the reaction MoCpN* → Mo(Cp)* + N* on Mo(110) was studied in optB88-vdW//rev-vdW-DF2 (remark: the same calculation in rev-vdW-DF2 missed its lab check), where its activation barrier from the adsorbed reactant equals 0.96 eV.
Within optB88-vdW//rev-vdW-DF2, the decomposition of surface-bound Al(C2H5)Cl to surface-bound AlCl and C2H5 on aluminum-terminated RuAl(100) (remark: the same calculation in rev-vdW-DF2 missed its lab check) is found to have an activation barrier from the adsorbed reactant of 0.51 eV.
Within RPBE//rev-vdW-DF2, the decomposition of chemisorbed or physisorbed AlClF2 to surface-bound AlClF and F on Al/Ni-terminated NiAl(110) is found to have an activation barrier from the adsorbed reactant of 0.74 eV and an energy of the transition state relative to the gas-phase reactant of -0.42 eV.
Within optB88-vdW//rev-vdW-DF2, the H-transfer step from adsorbed CH2OH to the Ir(211) surface, CH2OH* → HCHO* + H* (remark: the same calculation in rev-vdW-DF2 missed its lab check) is found to have an activation barrier from the adsorbed reactant of 0.64 eV.